Computed values

When double perovskite Sr₂MgMoO₆ (I4/m) is calculated with DFT-r2SCAN, the static dielectric constant is 23.4.